short-circuited RhAl(110)/ZrO2(001)/RhAl(110) capacitor with a ferroelectric Pca2_1 film, 8 cation planes thick, CsCl-type RhAl strained to fit the film, abrupt single-domain model, polarization counted from cubic fluorite by PBEsol on r2SCAN+rVV10 geometries (remark: the same calculation in HSE06 missed its lab check) → conduction-band offset from the electrode Fermi level (P away from the interface) 1.40 eV, n-type SBH (polarization into the interface) 1.60 eV, depth of the valence-band maximum below the electrode Fermi level (P away from the interface) 2.44 eV, hole barrier Φ_h at the interface with positive bound polarization charge 2.24 eV
substitutional Hf at the Ru site 1.3 Å below the Al-terminated RuAl(100) surface by BEEF-vdW on rescaled rev-vdW-DF2 geometries (remark: the same calculation in rev-vdW-DF2 missed its lab check on pure metals) → formation energy of substitutional Hf on the Ru site (referenced to the elemental solids) 1.24 eV, segregation energy relative to the equivalent site 4.3 Å below the surface (negative if this site is favored) 1.06 eV
first intermediate in the aqueous cleavage of the Ti-O bond of Ti(OH)3-OSi(OH)3 (a cluster model of a silicate of Ti) by HF2⁻, 3 further explicit waters, etchant at 1 mol/L, a path on which the metal first binds the new group; at this point: with the bond whole and a new group other than water on the metal by B3LYP-D4/C-PCM → Ti-O bond distance (bond to the leaving group) 1.874 Å, Ti–F bond distance (new bond) 1.872 Å, angle θ between the newly formed bond and the bond to the leaving group (LG) 96 deg
bilayer of WSSe (S-W-Se from the bottom) in AbA AbA stacking, sites lettered from the bottom, anions in capitals by r2SCAN+rVV10 (remark: not checked against measurements) → total energy referenced to the AbA BcB-stacked structure 69.83 meV per unit cell, distance from the top atomic plane of the lower layer to the bottom atomic plane of the upper layer 3.790 Å, electrostatic potential step Δφ across the slab (vacuum above minus below) 1389.4 mV
amorphous gallium zinc oxide with an atomic Ga:Zn ratio of 1:2, O atom (bonded to 2 Ga and 2 Zn; 2.95 Å from the defect) at interstitial H (charge -1; as a hydroxyl; nearest metals Ga at 2.4 Å, Zn at 2.5 Å, Zn at 2.5 Å, Zn at 2.6 Å and Zn at 3.0 Å) by DFT (r2SCAN) (remark: not checked against measurements; a learned potential made the glass; it may ionize in a larger cell; metals trap two of the electrons, and in HSE06 such forms are almost never as stable as charge +1; without the cell's charged background, about 0.2 eV higher per unit of positive charge; with the core hole its sign may differ) → O 1s XPS binding energy shift (initial-state approximation) referenced to the mean of all O sites in the defect-free film 0.12 eV, ΔE_B(O 1s, initial state) with respect to the same site in the defect-free cell -0.09 eV
wurtzite Al0.67Sc0.33N with Gd on 4.17% of the cation sites, stress-free, one quasi-random Al30Sc16Gd2N48 cell by DFT (LDA) (remark: the same calculation in r2SCAN+rVV10 missed its lab check) → thickness coupling coefficient kt² 27.2 %
decomposition of surface-bound MoCl5 to surface-bound MoCl4 and Cl on Mo(110) with 3.6 coadsorbed CH3 per nm², 1.12 nm² cell by r2SCAN+rVV10//rev-vdW-DF2 (remark: the same calculation in rev-vdW-DF2 missed its lab check on clean surfaces' barriers; the saddle has no imaginary mode on a rigid slab; the layer rearranges into a higher form than its reference, and a lower one may exist) → saddle-point energy with respect to the gaseous reactant -6.51 eV
pristine W(110), reaction HfCl4 → HfCl3* + Cl* at a full inhibitor layer of dichlorodimethylsilane (bound by SiMe2Cl2 → SiC2H6* + 2 Cl*; 2.0 per nm²), 1.48 nm² cell, gas at 10 Pa by transition-state theory on r2SCAN+rVV10 (remark: not checked against measurements; from a constrained structure, not a true saddle; the inhibitors move aside, over an unknown barrier; the product can fall back, so it assumes a further step that takes 1 s; with estimated vibrations) → lg(r_net / s⁻¹) per site, competing pathways excluded, T = 150 °C -4.2, lg(r_net / s⁻¹) per site, competing pathways excluded, T = 250 °C -6.0, lg(r_net / s⁻¹) per site, competing pathways excluded, T = 350 °C -7.3
pristine Ru(0001), reaction Hf(NMe2)4 → C8H23HfN4* + H* (by C-H scission; Hf(NMe2)4 = tetrakis(dimethylamido)hafnium) at a full inhibitor layer of bis(dimethylamino)dimethylsilane (bound by SiMe2(NMe2)2 → SiC6H17N2* + ½ H2; 1.9 per nm²), 1.57 nm² cell, gas at 10 Pa by transition-state theory on r2SCAN+rVV10 (remark: not checked against measurements; assumes that the H is carried off; the inhibitors move aside, over an unknown barrier; with estimated vibrations) → lg(r_net / s⁻¹) per site, competing pathways excluded, T = 150 °C -10.3, lg(r_net / s⁻¹) per site, competing pathways excluded, T = 250 °C -9.6, lg(r_net / s⁻¹) per site, competing pathways excluded, T = 350 °C -9.1
α-Ti, interstitial O (O_i) diffusion, path: the lowest for long-range travel by DFT-PBEsol (remark: this method missed its lab check) → E_m(ΔV/V_0 = -1.5%, hydrostatic strain) 2.223 eV, E_m(ΔV/V_0 = +1.5%, hydrostatic strain) 2.128 eV, migration energy at -2% biaxial strain in the (001) plane 2.258 eV, migration energy at -1% strain under uniaxial stress along [100], most favorable orientation 2.160 eV
α-quartz SiO2, Au substituting for Si, net spin 2 μB at charge +1 and 1 μB at charge 0 by DFT (r2SCAN) (remark: one vibration describes it poorly; from an extrapolated curve; such values missed their lab check) → HR factor, q = +1, starting at the q = 0 geometry 25
H2O2 adsorbed on the (0001) face of β-Si3N4 carrying 6.0 × 10¹⁴ cm⁻² OH and 6.0 × 10¹⁴ cm⁻² NH, coverage 0.67 per nm², intact by r2SCAN+rVV10 (remark: not checked against measurements; the surface is metastable, as it has a lower form) → adsorption energy, defined as E(adsorbate/surface) − E(surface) − E(free adsorbate) -0.74 eV